First-principles data

PET-OMat-S (machine-learned potential) predicts that MnCo₄Al₂Ga (No. 47) has a shear modulus (Hill average) of 86.79 GPa, a Young's modulus (Hill average) of 222.9 GPa, a Poisson's ratio (Hill average) of 0.284, a longitudinal speed of sound in a polycrystal of 6.256 km/s, a transverse speed of sound in a polycrystal of 3.436 km/s and an elastic Debye temperature of 502.3 K.
LDA predicts that TiCuAl₂ (No. 123) (remark: doubtful: it includes the strain energy of another functional's geometry) has a formation energy of -0.3 eV/atom.
r2SCAN gives ordered Mg₀.₄Hg₀.₄Zn₀.₂S (No. 160) a volume of 23 Å³/atom.
PBEsol gives V₂MnAl (No. 131) a reflectance at 589 nm of 61.91 %, a refractive index at 589 nm of 3.408, an extinction coefficient at 589 nm of 4.044, a refractive index at 193 nm of 1.303 and an extinction coefficient at 193 nm of 2.049.
HSE06 gives KNaZnCdSbP (P3m1) a calculated band gap of 0.9 eV.
HSE06 predicts that In₂Al₄P₃Sb₃ (No. 115) (remark: doubtful: it includes the strain energy of another functional's geometry) has a formation energy of -0.3 eV/atom.
PBEsol gives ZnInAsTe (No. 160) (remark: doubtful: the gap is so narrow that the bands may be inverted) a hole mass (harmonic mean over directions) of 0.279 m_e.
r2SCAN predicts that LiAgScAlSe₄ (No. 39) (remark: doubtful) has a hole mass (harmonic mean over directions) of 0.799 m_e.
PBEsol gives Zr₃W₂ (No. 139) (uniaxial strain ∥ [001]: +0.8%) a density of states within about 0.2 eV of the Fermi level of 1.490 states/eV per atom, an energy relative to the unstrained cell of 0.275 meV/atom and a uniaxial stress, positive in tension of 0.790 GPa.
SOGGA gives Gd₂Ni₈PbGe (No. 71) a density of states within about 0.4 eV of the Fermi level of 0.778 states/eV per atom, a spin polarisation near the Fermi level of 0.58 % and a largest spin moment on one atom of 6.803 μB.
r2SCAN gives KTlZn₂As₂ (No. 164) a mean electron effective mass of 0.33 m_e.
PBEsol predicts that CaInVF₆ (No. 149) (uniaxial strain ∥ [0001]: +2%) has a volume of 17 Å³/atom.